Task: estimate the r²SCAN with semicore states result for an In atom (bonded to 5 O at 2.07 to 2.20 Å) in low-density a-InGaZnO4 model with ρ = 5.24 g·cm⁻³ (quenched structure 7, no defects) (remark: such values missed their lab check, which had only other elements; a learned potential made the glass).
Answer: ¹¹⁵In quadrupolar coupling constant C_Q -102 MHz